Calculations on Zn(NCO)⁻ formation through loss of neutral NCO in DEA to gaseous Zn(NCO)2 with PBE0-D3(BJ)//ωB97X-D3(BJ) (remark: not checked against measurements) yield a thermochemical threshold energy at 0 K of 2.16 eV.